Simulation summary

1. argutite (germanium dioxide), neutral germanium vacancy (VGe), supercell size: 24 atoms: DFT-LDA (remark: doubtful: the moment doesn't fit the electron count, so bands are partly filled on this k-mesh) net spin magnetisation per cell 3.656 Bohr magnetons, maximum local spin moment 0.358 Bohr magnetons